DFT results

Crystal; Case; Theory; Result
hydroxylated α-cristobalite SiO2(101) (single silanols, 4.9 OH/nm²); "reaction O-InEt2* + H2O → O-InEt(OH)* + C2H6 (co-reactant's ligand exchange; following O-H* + InEt3 → O-InEt2* + C2H6; the grafted In is bonded to one O and one OH of the surface), A_cell = 1.63 nm²"; r²SCAN+rVV10; "zero-point correction to the barrier height measured from the adsorbed reactants -0.12 eV; ΔZPE‡ relative to the separated reactants -0.03 eV; zero-point contribution to the reaction energy, with reactants and products each at infinite separation 0.05 eV"
Ge(001)-(2×1):H; "reaction AsH3(g) + H* → AsH2* + H2(g) (exchange with a surface group; the two bonds swap partners) at a surface Ge atom, in-plane supercell area 2.56 nm²"; r²SCAN+rVV10; "ΔZPE‡ (transition state minus adsorbed state) -0.06 eV; zero-point correction to E_TS, with the separated reactants as the zero of energy -0.03 eV; zero-point vibrational contribution to ΔE_ads in the pre-reaction state 0.03 eV; ΔE_ZPE of the overall reaction, from separated reactants to separated products -0.09 eV"